Simulation summary

[r²SCAN] CaWO4 (I41/a), (001) surface: VBM depth below vacuum = 7.87 eV